First-principles data

compound & symmetry & case & functional & remark & result \\
\hline
a shorted capacitor of tetragonal (P4mm) BaTiO3 (001) between IrO2-ended SrIrO3(001) electrodes & - & 17 cation planes thick, ending in BaO, cubic perovskite SrIrO3 strained to fit the film, abrupt single-domain model, at the interface that the polarization points toward & r²SCAN+rVV10 & not checked against measurements & number of contacts per unit area between film O and electrode Ir atoms 6.4 per nm²; shortest contact distance between film O and electrode Ir atoms 2.02 Å; average length of interfacial contacts between O atoms of the film and Ir atoms of the electrode 2.02 Å; number of contacts per unit area between film Ba and electrode O atoms 25.4 per nm²; shortest contact distance between film Ba and electrode O atoms 2.90 Å; average length of interfacial contacts between Ba atoms of the film and O atoms of the electrode 2.90 Å \\
a-In-Zn-O (cation ratio In:Zn = 1:3) & - & In atom (bonded to 6 O; 3.43 Å from the defect) at interstitial H (charge -1; as H on metal; nearest metals Zn at 1.8 Å, Zn at 1.9 Å, In at 2.1 Å, Zn at 2.9 Å and Zn at 3.0 Å) & HSE06 on r²SCAN geometries & such values missed their lab check, which had only other elements; a learned potential made the glass; usually not the lowest form at this charge; the sign means little, as η is near 1 & ¹¹⁵In NQCC (C_Q) 172 MHz \\
InF₃(011̄2) & - & reaction InI2* + F* + HI(g) → InI3* + HF(g) at a top In atom (originally bonded to 6 F), lateral cell area of 1.17 nm² & r²SCAN+rVV10 & not checked against measurements; a state may be metastable & ligand uptake energy (negative = exothermic) 0.05 eV \\
MgO (magnesium oxide) & Fm3̄m & phosphorus replacing oxygen (P_{O}), charge +1, spin 1, about D3d symmetry, nucleus: O with 6 Mg at 2.08 to 2.10 Å, 5.95 Å from the atom with the most spin, mean of 6 alike & HSE & - & ¹⁷O HFC principal value A_ii (lowest in magnitude) -0.06 MHz; intermediate-magnitude principal value of the ¹⁷O hyperfine tensor -0.09 MHz; ¹⁷O HFC principal value A_ii (greatest in magnitude) -1.00 MHz; core-polarization contribution to the ¹⁷O isotropic hyperfine coupling constant 0.21 MHz \\
the reaction BF* + H* → HF* + B* on Mo(110) & - & - & harmonic transition-state theory on r²SCAN+rVV10//rev-vdW-DF2 & the same calculation in rev-vdW-DF2 missed its lab check on barriers; only an estimate, as no saddle converged & log10 of the forward rate constant in site⁻¹ s⁻¹ at 200 °C and unit coverages -15.3; log10 of the forward rate constant in site⁻¹ s⁻¹ at 300 °C and unit coverages -10.3; log10 of the forward rate constant in site⁻¹ s⁻¹ at 400 °C and unit coverages -6.7; common logarithm of the rate constant of the back reaction in s⁻¹ per site, at 300 °C and unit coverages 7.3 \\
gas-phase AlF₃···SiH₂I₂ adduct formed prior to ligand exchange to AlF₂I and SiH₂FI & - & spin multiplicity 1 & ωB97X-D3(BJ) & - & d(Al–F) for the bond broken by the reaction 1.67 Å; Mayer bond order (MBO) of the Al–F bond cleaved during the reaction 0.99; d(Si–I) for the bond broken by the reaction 2.47 Å; Mayer bond order (MBO) of the Si–I bond cleaved during the reaction 0.99; Al–I separation for the bond created by the reaction 2.71 Å; Al-I Mayer bond order (bond formed by the reaction) 0.49 \\
α-alumina & - & gallium replacing aluminum (Ga_{Al}), charge -1, spin 1/2, about C3 symmetry, nucleus: O with 3 Al at 1.80 to 1.91 Å and 1 Ga at 2.00 Å, 2.0 Å from the atom with the most spin, mean of 3 alike & r²SCAN on HSE06 geometries & this charge is never the stable one; in a test radical the isotropic part was over 25% off the all-electron value & isotropic ¹⁷O hyperfine constant A_iso -167 MHz; oxygen-17 anisotropic hyperfine constant b, defined by A∥ = a + 2b -16.2 MHz \\
adsorbed CH₂CCH on Ni/Si-terminated NiSi(111) & - & - & rev-vdW-DF2 & - & Bader charge on the adsorbate (net) -1.91 e; adsorbate-induced work function change, one adsorbate per 1.16 nm² -0.38 eV; maximum harmonic vibrational wavenumber of the adsorbate 3112 1/cm \\
aqueous [Sr(SO4)(H2O)7] & - & dodecahedral, singlet, ligand bound by 1 sulfuryl O; ligand, in any protonation state: sulfate & B3LYP-D4/C-PCM with no outer waters & - & harmonic wavenumber of the highest-frequency mode 3851 1/cm \\
hydroxylated α-cristobalite SiO₂(101) with 4.9 single silanols per nm², after adsorption of 3.7 HCl per nm² & - & lateral cell area of 1.63 nm² & HSE06//r²SCAN+rVV10 & - & E_vac(modified) − E_vac(unmodified), each relative to the potential deep in the slab 1.03 eV \\
missing O atom near the interface of amorphous Al₂O₃ with amorphous InGa₃Zn₂O₈ & - & 1.7 Å into the amorphous InGa3Zn2O8 from interface 2, total charge 0, reaction: the O vacancy + H2 → 2 H on its cations & r²SCAN & one path at one site in one model; more than one step, with one saddle converged; not checked against measurements & TS energy referenced to the separated reactants, neutral site and gas-phase H₂ 1.56 eV \\
symmetric [11̄0] tilt grain boundary on the (112) plane of C11b MoSi₂ containing Si in place of Mo & - & 2.44 solute atoms/nm² & r²SCAN + Landauer transport & this method missed its lab check on pure metals' clean boundaries; may not be converged; sensitive to the cell, as the crystal has few channels & change in specific resistance relative to the clean grain boundary -3.4 fΩ m²; RA 11.4 fΩ m²; mean probability of electron backscattering at the interface 59.7 %; Landauer conductance per unit area 0.05233 ×10¹⁵ S/m² \\